formula	symmetry	functional	N 2p electron count per atom (filled states)	normalized first moment of the occupied N 2p projected density of states about the VBM [eV]	Cl 3p electron count per atom (filled states)	normalized first moment of the occupied Cl 3p projected density of states about the VBM [eV]
C20H14ClNO3	P-1	r2SCAN+rVV10	3.7	-6.31	5.1	-3.62